Calculated properties

We ran r2SCANh on Li4Be3Ge2O9 [P63cm] and found that its calculated band gap is 7.15 eV.

We ran GW (G0W0@r2SCAN) on K3(B12H12)Cl [No. 166] and found that its calculated band gap is 8.05 eV.